Simulation summary

compound	case	functional	remark	result
the reaction Mo((CH3)3CN)2(N(CH3)2)2* → Mo((CH3)3CN)2(N(CH3)2)* + N(CH3)2* on Mo(111)	-	optB88-vdW//rev-vdW-DF2	this method puts whole depositions too far uphill	ΔEr (each adsorbed species calculated separately) -1.86 eV
decomposition of adsorbed Mo((CH₃)₃CN)(NH) to adsorbed Mo(NH) and (CH₃)₃CN on the (001) surface of β-Mo₂N terminated by molybdenum and nitrogen	-	rev-vdW-DF2	this method puts whole depositions too far uphill; the program warned about an electronic state	ΔEr (each adsorbed species calculated separately) 1.14 eV
the reaction Ta(CH3OH)(NH2)* → Ta(NH2)* + CH3OH* on N-terminated ε-TaN(10-11)	-	optB88-vdW//rev-vdW-DF2	this method puts whole depositions too far uphill	ΔEr (each adsorbed species calculated separately) -0.16 eV
CHOH* → HCO* + H* on the Si-terminated C54-TiSi₂(111) surface	-	optB88-vdW//rev-vdW-DF2	not checked against measurements	ΔEr (each adsorbed species calculated separately) -0.85 eV
stepped H-covered Si(001)-(2×1) with SB steps of the nonrebonded type	reaction H* + H* → H2(g) (recombinative desorption) at two neighbouring atoms of a step's edge (Si-H and Si-H), 4.73 nm² cell	r2SCAN+rVV10	not checked against measurements; its electronic state is in doubt	ΔE_rxn (adsorbed products, before desorption) 2.24 eV; ΔE_des of the gaseous product 0.04 eV
reaction Ti(CH3NCH2)(N(CH3)2)Cl2* → Ti(N(CH3)2)Cl2* + CH3NCH2* on Al-terminated γ-TiAl(110)	-	RPBE//rev-vdW-DF2	this method puts whole depositions too far uphill	ΔEr (each adsorbed species calculated separately) 0.01 eV
reaction Ru(chd)(CO)* → Ru(CO)* + chd* on Ru(0001)	chd: 1,3-cyclohexadiene	r2SCAN+rVV10//rev-vdW-DF2	this method puts whole depositions too far uphill	ΔEr (each adsorbed species calculated separately) 0.14 eV
loss of one H atom from adsorbed CH₃CH₂C to the Ni(111) surface, leaving CH₃CHC* and H*	-	RPBE//rev-vdW-DF2	not checked against measurements	ΔEr (each adsorbed species calculated separately) 0.32 eV
a-Si₃N₄ surface bearing 4.3 NH₂ groups and 4.3 NH groups per nm²	reaction N-H* + HfCp2Cl2 → N-Hf(C5H5)Cl2* + CpH (HfCp2Cl2 = dichlorobis(cyclopentadienyl)hafnium), 1.16 nm² cell	optB88-vdW//r2SCAN+rVV10	not checked against measurements; its edge-sharing tetrahedra may be unusually reactive; one patch of a glass that a learned potential made; the slab has a lower form	ΔEr for forming the adsorbed products from the non-interacting reactants -0.03 eV; overall reaction energy, separated reactants to separated products 0.50 eV; reaction energy from the separated reactants to the separated products, with the surface annealed -0.15 eV; gaseous product desorption energy 0.53 eV
a-SiC:H with 42 at.% H (modeled as Si₄₀C₄₄H₆₀)	reaction Si-H + NH3 → Si-NH2 + H2 of one molecule with one Si-H bond, at one 1.5 Å bond picked for a low transition state, with the attacked Si bonded to 1 H and 3 C, and the leaving H to 1 Si	rev-vdW-DF2 on r2SCAN+rVV10 geometries	the same calculation in r2SCAN+rVV10 missed its lab check on reaction energies; the glass is a bond-switching model	reaction energy (relative to the gas-phase molecule and pristine glass, by-product in the gas phase, negative if exothermic) -0.34 eV
reaction cyclo[CH(SiH₃)CHCHCHCH]* → cyclo[CH(SiH₂)CHCHCHCH]* + H* on Si-terminated CoSi₂(111)	-	r2SCAN+rVV10//rev-vdW-DF2	not checked against measurements	ΔEr (each adsorbed species calculated separately) -1.16 eV
Al–I bond scission of AlI* to Al* + I* over Cu(111)	-	rev-vdW-DF2	this method puts whole depositions too far uphill	ΔEr (each adsorbed species calculated separately) 0.22 eV
bare TiN(100)	reaction [C4H9S]* + WF6 → F* + [C4H9S]WF5 at a full inhibitor layer of butanethiol (bound by BuSH → C4H9S* + ½ H2; 5.6 per nm²), 1.78 nm² cell	optB88-vdW//r2SCAN+rVV10	not checked against measurements; other bonds change too; the reference layer relaxed to a lower form	overall reaction energy, separated reactants to separated products 1.18 eV
reaction Ir(cod)* → Ir(cyclo[CCH2CH2CHCHCH2CH2CH])* + H* on Ir(211)	cod: 1,5-cyclooctadiene	optB88-vdW//rev-vdW-DF2	this method puts whole depositions too far uphill	ΔEr (each adsorbed species calculated separately) -0.53 eV
amorphous MoO3 with 4.1 OH per nm² (a model of molybdenum's native oxide)	reaction O-H* + HfCp2Cl2 → O-Hf(C5H5)2Cl* + HCl (HfCp2Cl2 = dichlorobis(cyclopentadienyl)hafnium), 1.46 nm² cell	optB88-vdW//r2SCAN+rVV10	not checked against measurements; one patch of a glass that a learned potential made	overall reaction energy, separated reactants to separated products -0.80 eV
the reaction ScCp2Cl* + AlH(CH3)2* → ScCp2* + AlH(CH3)2Cl* on Al/Sc-terminated Al3Sc(111)	-	r2SCAN+rVV10//rev-vdW-DF2	this method puts whole depositions too far uphill	ΔEr (each adsorbed species calculated separately) 0.15 eV
CH₃C(CH₃)C(CH₃)CH₃_ads → CH₃C(CH₂)C(CH₃)CH₃_ads + H_ads on aluminum-terminated RuAl(100)	-	r2SCAN+rVV10//rev-vdW-DF2	not checked against measurements	ΔEr (each adsorbed species calculated separately) -0.37 eV
reaction cyclo[CH(Si)CHCHCHCH]* → (Cp)* + Si* on Ru/Si-terminated CsCl-type RuSi(110)	-	RPBE//rev-vdW-DF2	not checked against measurements	ΔEr (each adsorbed species calculated separately) 0.32 eV
(101)-oriented α-cristobalite SiO₂ with 4.9 single surface silanol groups per square nanometer	etch step (*O)3HfF + HCl(g) → (*O)2HfClF···*OH (HCl adding across the Hf-O back bond; Hf in place of the reacting Si atom), 1.63 nm² cell	HSE06-D3(BJ)//r2SCAN+rVV10 with a ωB97M-V cluster correction	not checked against measurements	relative energy of the product (separated reactants = 0) -0.69 eV
reaction Ni(tmeda)Cl* + AlH3Cl* → NiH(tmeda)Cl* + AlH2Cl* on Al/Ni-terminated NiAl(110)	tmeda: tetramethylethylenediamine	rev-vdW-DF2	this method puts whole depositions too far uphill	ΔEr (each adsorbed species calculated separately) -0.24 eV
amorphous Al₂O₃ with 7.2 OH per 100 Å² of surface	reaction O-[C3H9Si]* + Mo(NMe2)4 → O-Mo(NMe2)3* + [C3H9Si]NMe2 (Mo(NMe2)4 = tetrakis(dimethylamido)molybdenum) at a full inhibitor layer of (dimethylamino)trimethylsilane (bound by SiMe3(NMe2) + H* → SiC3H9* + C2H7N; 2.7 per nm²), less one molecule per cell,, 1.11 nm² cell	r2SCAN+rVV10	not checked against measurements; one patch of a glass that a learned potential made; the separated products may be too high; the slab has a lower form	overall reaction energy, separated reactants to separated products 0.21 eV
loss of one Br atom from adsorbed SiBr₂CH₃ to the W(110) surface, leaving SiBrCH₃* and Br*	-	optB88-vdW//rev-vdW-DF2	not checked against measurements	ΔEr (each adsorbed species calculated separately) 1.81 eV
loss of one H atom from adsorbed CH₂F₂ to the Rh(111) surface, leaving CHF₂* and H*	-	rev-vdW-DF2	not checked against measurements	ΔEr (each adsorbed species calculated separately) -0.25 eV
amorphous HfO₂ with 6.7 OH per 100 Å² of surface	reaction O-H* + HfCp(NMe2)3 → O-Hf(C5H5)(NMe2)2* + HNMe2 (HfCp(NMe2)3 = (cyclopentadienyl)tris(dimethylamido)hafnium) at a full inhibitor layer of butylamine (bound by BuNH2 + OH* → C4H10N* + H2O; 4.2 per nm²), less one molecule per cell,, 1.19 nm² cell	ωB97M-V//r2SCAN+rVV10	not checked against measurements; a surface atom is drawn up, over an unknown barrier; one patch of a glass that a learned potential made	ΔEr for forming the adsorbed products from the non-interacting reactants -0.22 eV